Calculated properties

magnesium oxide MgO4 (P2/m) by LDA (remark: doubtful: a missing or small moment may come from starting with too little spin, or none) -> calculated VBM–CBM gap 0.0 eV
ordered Mg0.25Zn0.5Hg0.25S0.25Te0.75 (Pm) by PBEsol+SOC (remark: doubtful: the gap is so narrow that the bands may be crossed or inverted) -> calculated VBM–CBM gap 0.0 eV
TaAu3 (Fm-3m) by PBEsol+SOC -> calculated VBM–CBM gap 0.0 eV
lead chromium fluoride PbCrF4 (C2/m) by DD-r2SCANH -> calculated VBM–CBM gap 5.3 eV
ordered MgS0.25Se0.5Te0.25 (Ama2) by DD-r2SCANH -> calculated VBM–CBM gap 3.4 eV
barium gallium tantalum oxide Ba2GaTaO6 (Fm-3m) by vdW-DF-C09 -> calculated VBM–CBM gap 3.9 eV
tungsten iron arsenide W2Fe3As (P63/mmc), 120° spin structure by LDA -> calculated VBM–CBM gap 0.0 eV
YInCO (R-3m) by HSE06 -> calculated VBM–CBM gap 1.2 eV
CaGeAs2O8 (C2/m) by AM05 -> calculated VBM–CBM gap 2.8 eV
α-Mg2C3, biaxially strained by -2% in the (001) plane by LMBJ -> calculated VBM–CBM gap 2.6 eV
indium sulfide In3S4 (C2/m) by OFR2 -> calculated VBM–CBM gap 0.0 eV
BeZnHg3Te5 (Pm) by PBEsol -> calculated VBM–CBM gap 0.0 eV
cesium sodium zinc sulfide CsNaZnS2 (C2/c), uniaxial [100] strain of -3% by HSE06 -> calculated VBM–CBM gap 3.5 eV
NiTi (P-3), +2% biaxial strain in the (0001) plane, other dimensions held by HSE06 -> calculated VBM–CBM gap 0.0 eV; vs expt.: unstrained NiTi (austenite, Pm-3m): band gap 0 eV (metallic, no gap)
intermetallic Nb2CoCu (I4/mmm), uniaxial [110] strain of -1.5% by r2SCAN -> calculated VBM–CBM gap 0.0 eV
zinc tin oxide ZnSnO2 (Imma) by HISS -> calculated VBM–CBM gap 2.5 eV
ordered Cd0.4Zn0.6Se0.6Te0.4 (R3m), at 1 gigapascals by PBEsol -> calculated VBM–CBM gap 0.0 eV
hafnium ruthenium carbide HfRu3C (Pm-3m), biaxially strained by +0.8% in the (110) plane by BLYP -> calculated VBM–CBM gap 0.0 eV
yttrium scandium indium nitride YScInN3 (Imm2), +1.5% strain along the [001] axis, no transverse cell relaxation by HSE06 -> calculated VBM–CBM gap 2.2 eV
ordered Sr0.5Ca0.5ZrO3 (P4/mmm) by PBEsol -> calculated VBM–CBM gap 3.3 eV
TaRu6Al5 (Cmmm) by PBEsol -> calculated VBM–CBM gap 0.0 eV
YbFeO3 orthoferrite by HSE06 (remark: doubtful) -> calculated VBM–CBM gap 1.2 eV; vs expt.: optical gap 2.1 eV (orthorhombic)
Mn2Co3NiAu2N (Fmm2) by HSE06 -> calculated VBM–CBM gap 0.0 eV
In3GaAl2Sb5P (Cm), on the lattice of In3GaAl2As5P by PBEsol (remark: doubtful: this method may have relaxed the cell to another structure than the given one) -> calculated VBM–CBM gap 0.4 eV
C13H16Ru (P-1), at 4 gigapascals by rVV10 -> calculated VBM–CBM gap 2.9 eV
PtAs2 (Pa-3) by rev-vdW-DF2 (remark: doubtful: the gap is so narrow that the bands may be crossed or inverted) -> calculated VBM–CBM gap 0.1 eV; vs expt.: band gap 0.55 eV
intermetallic Ta6CrMo5 (Immm), biaxially strained by +3% in the (010) plane by HSE06 -> calculated VBM–CBM gap 0.0 eV
ordered In0.75Ga0.25Se (P3m1), -2.4% strain along the [11-20] axis, no transverse cell relaxation by PBE0@PBE -> calculated VBM–CBM gap 1.9 eV
BeZnSeTe (P2221) by HISS -> calculated VBM–CBM gap 2.7 eV
Al3B2Sb5 (I-4m2) by B1WC -> calculated VBM–CBM gap 0.9 eV
C10H8BrN3O2 (P21/m) by rVV10 -> calculated VBM–CBM gap 2.2 eV
gold bismuth telluride AuBiTe (C2/c) by PBEsol0 -> calculated VBM–CBM gap 0.9 eV